Simulation summary

| Crystal | Symmetry | Theory | Density [g/cm³] | Energy above competing phases [meV/atom] | Cohesive energy [eV/atom] | experiment |
|---|---|---|---|---|---|---|
| lithium gadolinium molybdate (LiGdMo2O8) | P2/c | r²SCAN | 5.45 | 20 | 5.87 | LiGdMo2O8 (scheelite, I41/a): density = 5.25 g/cm³ (single crystal, X-ray) |
| ZrHf2N4 | Pnma | r²SCAN | 10.29 | 56 | 7.17 | - |